| Crystal | Symmetry | Case | Functional | Result |
|---|---|---|---|---|
| rhombohedral tetraphosphorus triselenide | R-3m | - | r²SCAN | near-Fermi-level density of states (DOS, window half-width ≈ 0.2 eV) 0.090 states/eV per atom |
| orthorhombic CuGe2Bi3 | Imm2 | - | r²SCAN | near-Fermi-level density of states (DOS, window half-width ≈ 0.2 eV) 0.185 states/eV per atom |
| Hf2CS MAX phase | P63/mmc | - | GGA-PBEsol | near-Fermi-level density of states (DOS, window half-width ≈ 0.2 eV) 0.180 states/eV per atom |
| tetragonal Hf3Si2 | P4/mbm | (110) plane strained biaxially by -3% | LAK | near-Fermi-level density of states (DOS, window half-width ≈ 0.2 eV) 0.580 states/eV per atom |
| orthorhombic PtRh2Cd | Cmmm | keeping the PtRh2Zn lattice | GGA-PBEsol | near-Fermi-level density of states (DOS, window half-width ≈ 0.2 eV) 0.899 states/eV per atom; average Fermi velocity 4.331 10⁵ m/s |
| HfSnS2Se2 | Cm | -1.5% uniaxial strain along [001] | DFT-LDA | near-Fermi-level density of states (DOS, window half-width ≈ 0.2 eV) 0.218 states/eV per atom |
| cubic TiW | Fd-3m | - | DFT-LDA | near-Fermi-level density of states (DOS, window half-width ≈ 0.2 eV) 1.493 states/eV per atom; average Fermi velocity 4.230 10⁵ m/s |
| hexagonal Mg3Ir2RhSn3 | P-62m | - | DFT-LDA | near-Fermi-level density of states (DOS, window half-width ≈ 0.2 eV) 0.460 states/eV per atom |